Simulation summary

1. α-quartz silica, nearest-neighbor Hf_Si–Naᵢ pair, charge 0, spin 1/2, about C1 symmetry, nucleus: O with 2 Si at 1.61 Å, 3.35 Å from the atom with the most spin: DD-PBE0 on HSE06 geometries (remark: this charge is never the stable one) ¹⁷O isotropic hyperfine coupling constant -26.4 MHz, ¹⁷O anisotropic HFCC A_aniso (A∥ = A_iso + 2A_aniso) -1.50 MHz, eQV_zz/h at the ¹⁷O nucleus -5.65 MHz, N↑ − N↓ in the atom's Voronoi cell 0.045 electrons